Simulation summary

Ir3Si (I4/mcm), V at infinite dilution | r2SCAN meta-GGA (remark: it replaces Si; with a chemical potential of -1.7 eV for the replaced atom) | E_sol relative to the pure solute element: -1.78 eV
Bi3Se4 (R-3m), Si at infinite dilution | r2SCAN+rVV10 (remark: it replaces Se; with a chemical potential of -0.73 eV for the replaced atom) | E_sol relative to the pure solute element: 0.14 eV
Pd2YGe2 (I4/mmm), Ru at infinite dilution | r2SCAN meta-GGA (remark: it replaces Pd; with a chemical potential of -0.97 eV for the replaced atom) | E_sol relative to the pure solute element: -0.47 eV
Al7Co2Mn2 (C2/m), Cu at infinite dilution | r2SCAN meta-GGA (remark: it replaces Co; with a chemical potential of -1.03 eV for the replaced atom) | E_sol relative to the pure solute element: -0.62 eV
Ba2ZrRuO6 (Fm-3m), dilute Si solute | r2SCAN meta-GGA (remark: it replaces Ru; with a chemical potential of -1.92 eV for the replaced atom) | E_sol relative to the pure solute element: -6.09 eV
V3Te4 (C2/m), dilute Cr solute | r2SCAN meta-GGA (remark: it replaces V; with a chemical potential of -0.92 eV for the replaced atom) | E_sol relative to the pure solute element: -0.68 eV
ZrCu4Ag (F-43m), dilute Al solute | r2SCAN meta-GGA (remark: it replaces Cu; with a chemical potential of -0.18 eV for the replaced atom) | E_sol relative to the pure solute element: -0.89 eV
C15 TaCo2 (Fd-3m), dilute Mn solute | r2SCAN meta-GGA (remark: it replaces Ta; with a chemical potential of -0.41 eV for the replaced atom) | E_sol relative to the pure solute element: -0.64 eV
RhY2Si2 (C2/m), Zn at infinite dilution | r2SCAN meta-GGA (remark: it replaces Si; with a chemical potential of -1.41 eV for the replaced atom) | E_sol relative to the pure solute element: -0.25 eV
Pd2Mg5 (P6_3/mmc), Mn at infinite dilution | r2SCAN meta-GGA (remark: it replaces Mg; with a chemical potential of -0.11 eV for the replaced atom) | E_sol relative to the pure solute element: 0.20 eV
CoPd (Cmcm), dilute Zr solute | r2SCAN meta-GGA (remark: it replaces Co; with a chemical potential of 0.0 eV for the replaced atom) | E_sol relative to the pure solute element: -1.43 eV
CoWP (Pnma), Zn at infinite dilution | r2SCAN meta-GGA (remark: it replaces W; with a chemical potential of 0.0 eV for the replaced atom) | E_sol relative to the pure solute element: 0.72 eV
Mn5SiB2 (I4/mcm), dilute Nb solute | r2SCAN meta-GGA (remark: it replaces Mn; with a chemical potential of -0.09 eV for the replaced atom) | E_sol relative to the pure solute element: -0.17 eV
β-V3S, dilute yttrium at the vanadium position (Y(V)) | r2SCAN meta-GGA (remark: with a chemical potential of 0.0 eV for the replaced atom) | E_sol relative to the pure solute element: 1.80 eV
PdTe2 (P-3m1), dilute Al solute | r2SCAN+rVV10 (remark: it replaces Pd; with a chemical potential of -1.05 eV for the replaced atom) | E_sol relative to the pure solute element: -1.06 eV
Y2Ir2O7 (Fd-3m), dilute Co solute | r2SCAN meta-GGA (remark: it replaces Ir; with a chemical potential of -0.79 eV for the replaced atom) | E_sol relative to the pure solute element: -1.55 eV